DD-PBE0 on HSE06 geometries gives Sr on Hf's site next to a vacancy of O in monoclinic HfO2 in P21/c (charge +1, spin 1/2, on the O site with 3 Hf at a mean 2.08 Å, about C1 symmetry, nucleus: Hf with 7 O at 2.06 to 2.24 Å, 3.54 Å from the atom with the most spin) (remark: this charge is never the stable one) a ∫(ρ↑ − ρ↓) dV over the atom's Voronoi cell of -0.002 electrons. r2SCAN on HSE06 geometries predicts that Hg on Si's site in 4H-SiC in P63mc (4H polytype, charge -1, spin 1/2, on the hexagonal site of Si, about C1 symmetry, nucleus: C with 3 Si at 1.84 to 1.85 Å and 1 Hg at 2.22 Å, with the most spin) has a ∫(ρ↑ − ρ↓) dV over the atom's Voronoi cell of 0.378 electrons. hybrid DFT (HSE06) predicts that a Si_Ga-V_Ga pair in 3C-GaP (charge -1, spin 1/2, about C1 symmetry, nucleus: P with 3 Ga at 2.35 Å, with the most spin) has a ∫(ρ↑ − ρ↓) dV over the atom's Voronoi cell of 0.615 electrons, an integrated s spin density inside the atomic PAW sphere of 0.029 electrons, a site-projected net spin of p character (PAW sphere) of 0.325 electrons and a d-orbital spin population in the atom's PAW sphere of -0.002 electrons. r2SCAN on HSE06 geometries gives Cr on Ge's site in diamond-cubic Ge in Fd-3m (at the measured lattice, charge -1, spin 3/2, about C3v symmetry, nucleus: Ge with 4 Ge at 2.43 to 2.45 Å, 6.12 Å from the atom with the most spin, mean of 3 alike) (remark: may be spin-contaminated; sensitive to the k-mesh) a ∫(ρ↑ − ρ↓) dV over the atom's Voronoi cell of 0.005 electrons. r2SCAN on HSE06 geometries gives an In_Si-Cr_i pair in c-Si (charge +1, spin 2, about Cs symmetry, nucleus: Si with 3 Si at 2.34 to 2.36 Å, 1 In at 2.67 Å and 1 Cr at 2.71 Å, 2.71 Å from the atom with the most spin, mean of 2 alike) a ∫(ρ↑ − ρ↓) dV over the atom's Voronoi cell of -0.018 electrons. hybrid DFT (HSE06) predicts that a C_O-Mg_Zr pair in monoclinic ZrO2 (charge 0, spin 1, on the O site with 3 Zr at a mean 2.09 Å, about C1 symmetry, nucleus: Mg with 6 O at 2.00 to 2.34 Å and 1 C at 2.40 Å, part of the defect, 2.4 Å from the atom with the most spin) has a ∫(ρ↑ − ρ↓) dV over the atom's Voronoi cell of 0.022 electrons, an integrated s spin density inside the atomic PAW sphere of -0.001 electrons, a site-projected net spin of p character (PAW sphere) of 0.002 electrons and a d-orbital spin population in the atom's PAW sphere of 0.002 electrons.